Simulation summary

crystal  theory  remark  per-path rate constant for hopping in the lowest-barrier direction at 25 °C [s⁻¹]  per-path rate constant for hopping in the lowest-barrier direction at 100 °C [s⁻¹]  per-path rate constant for hopping in the lowest-barrier direction at 250 °C [s⁻¹]  per-path rate constant for hopping in the lowest-barrier direction at 400 °C [s⁻¹]
single W adatom on one layer of pseudomorphic Pd on Cu(100)  transition-state theory on RPBE  not checked against measurements; the search for paths was incomplete; a lower route may have been missed; the adatom is metastable, as it's lower once it enters or rearranges the surface; the adatom is partly embedded, or the surface buckles under it; probably depends on the cell's size; the added element's arrangement is assumed; the prefactor is assumed, and may be tenfold off  89000  4.2e+06  3.7e+08  4.7e+09
a single Al adatom on Ta(110) under 1.5% of biaxial compression  transition-state theory on PBEsol with r²SCAN+rVV10's prefactor  not checked against measurements  1.2e+07  1.6e+08  3e+09  1.6e+10
Sb adatom on Rh(111)  transition-state theory on r²SCAN+rVV10 with PBEsol's prefactor  this method missed its lab check on barriers; the slab's magnetism may be an artefact  2.3e+08  1.4e+09  1.1e+10  3.6e+10